Calculated properties

compound, system, functional, "vacuum potential energy step change from the unmodified surface, relative to the deep-slab potential [eV]"
"hydroxyl-terminated m-HfO2 (-111), 2.3 terminal plus 2.3 bridging OH per nm², at a HF coverage of 1.5 per nm²", 1.31 nm² surface cell, HSE06//r²SCAN+rVV10, -0.26